Calculated properties

When substitutional N on the O site in amorphous In-Ga-O (In:Ga = 3:1) (where the host O had one 1.85 Å bond to Ga and three bonds to In of 2.17, 2.31 and 2.32 Å) is calculated with HISS (remark: a learned potential made the glass; not checked against measurements, and a related check on crystals missed; one site in one model), the reaction energy for filling the oxygen vacancy with ½N2 (charge state 0 → -1, Fermi level at the CBM, negative if favorable) is -0.47 eV and the reaction energy for filling the oxygen vacancy with ½N2 (charge state +2 → -1, Fermi level at the CBM, negative if favorable) is -1.17 eV.
When substitutional F on the O site in amorphous In-Zn-O (In:Zn = 1:2) (avg. over sites) is calculated with hybrid DFT (HSE06) (remark: a learned potential made the glass; not checked against measurements; the sites that gave a value needn't be typical), the reaction energy for filling the oxygen vacancy with ½F2 (charge state 0 → +1, Fermi level at the CBM, negative if favorable) is -4.37 eV.